Computed values

single-layer PtTe2 contacted by TiC(100) | r2SCAN+rVV10 with HSE06 band edges (remark: this method failed a lab check: a barrier's change between two contacts, against spectra) | n-type SBH 0.653 eV | p-type SBH -0.00223 eV
hexagonal Ta3CoB5 (P-62c, no. 190) | DFT-r2SCAN | net spin moment 0.00 μB/atom
MoSe2 on MoSSe | r2SCAN+rVV10 | binding energy Eb 17.4 meV/Å² | interface spacing 3.55 Å | potential step due to the interface dipole 0.00516 eV
orthorhombic TiSi(110) on a cubic BeSe(110) substrate | r2SCAN+rVV10 | shortest interatomic distance across the interface 2.30 Å | interface dipole potential step ΔV 0.134 eV
GaGeTe on SbI3 | r2SCAN+rVV10 with HSE06 band edges | CBO (GaGeTe relative to SbI3) 0.291 eV
monolayer HfS2 on Ca2N | r2SCAN+rVV10 with HSE06 band edges (remark: the sheet didn't stay whole; this method failed a lab check: a barrier's change between two contacts, against spectra) | n-type SBH 0.171 eV | p-type SBH 1.88 eV
ζ-Fe2N-type W2C | DFT-r2SCAN | cell volume per atom 12.4 A^3/atom
orthorhombic Ca2Ge(001) on a SiO2(001) (P4_12_12) substrate | r2SCAN+rVV10 | shortest interatomic distance across the interface 2.20 Å